Simulation summary

Crystal; Symmetry; System; Method; Magnetic moment [μB per atom]
rock-salt VO; Fm-3m, cubic; ε_biax = +3% in the (110) plane, all other strains zero; DFT-LDA; 0.00